1. Ge$_{2}$Te$_{5}$ (space group #166): r2SCAN+rVV10 formation energy from the elements 0.0 eV per atom
2. Sn$_{3}$Al$_{2}$Ti$_{8}$N$_{4}$ (space group #6): DFT (r2SCAN) formation energy from the elements -1.1 eV per atom
3. Nb$_{2}$Hf$_{4}$Ba$_{7}$O$_{19}$ (space group #139): DFT (r2SCAN) formation energy from the elements -3.4 eV per atom
4. LaTeF (space group P4/nmm): r2SCAN+rVV10 formation energy from the elements -3.1 eV per atom
5. AlCoO$_{3}$ (space group #148), nonmagnetic calculation: DFT (r2SCAN) formation energy from the elements -2.3 eV per atom
6. Ti$_{2}$CsOTe$_{2}$ (space group #123): DFT (PBEsol) formation energy from the elements -1.5 eV per atom
7. Sm$_{3}$Ge$_{6}$N$_{11}$ (space group #100): DFT (r2SCAN) formation energy from the elements -0.7 eV per atom
8. In$_{4}$Ag$_{3}$O$_{8}$ (space group #166): DFT (r2SCAN) formation energy from the elements -1.1 eV per atom
9. Al$_{2}$Ir$_{2}$RuSi (space group #99): DFT (PBEsol) formation energy from the elements -0.8 eV per atom
10. Ga$_{8}$Cu$_{7}$ (space group #221): DFT (r2SCAN) formation energy from the elements 0.0 eV per atom
11. TiBrCl (space group #160): HSE06+D3 formation energy from the elements -1.6 eV per atom
12. Ru$_{3}$ErSi$_{2}$ (space group #74): DFT (r2SCAN) formation energy from the elements -0.7 eV per atom
13. Zr5Si2SbO (space group Cmcm): DFT (r2SCAN) formation energy from the elements -1.3 eV per atom
14. WCuLiO$_{4}$ (space group #148): r2SCAN+U formation energy from the elements -1.9 eV per atom
15. Al$_{2}$RuCa (space group #63): DFT (r2SCAN) formation energy from the elements -0.4 eV per atom
16. Fe$_{2}$Mg$_{5}$Ca$_{8}$Si$_{16}$O$_{48}$ (space group #5): r2SCAN+U formation energy from the elements -3.2 eV per atom